| Formula | Symmetry | Method | Enthalpy of mixing ΔH_mix from the P42/nmc end members HfO2 and ZrO2 [meV atom⁻¹] |
|---|---|---|---|
| hafnium zirconium oxide (HfZrO4) | #88 | hybrid DFT (HSE06) | 0.764 |